## Pd at the Σ7 (21-30)[0001] symmetric tilt grain boundary in hcp Ru, one solute atom per 0.61 nm²
r2SCAN results
remark: this method missed its lab check
ΔE_seg for the most stable segregation site, bulk Ru substitutional reference (negative = attractive): -0.82 eV

## SiH2CH3 adsorbed on Ni-terminated δ-Ni2Si(100) (axes b < a < c) precovered with 5.7 Cl per nm², supercell area of 1.05 nm²
rev-vdW-DF2 results
remark: the layer rearranges into a higher form than its reference, and a lower one may exist
sum of net atomic Bader charges over the adsorbate: 0.28 e
change in surface work function after adsorption: -0.54 eV
largest harmonic frequency of the adsorbed species: 3058 cm⁻¹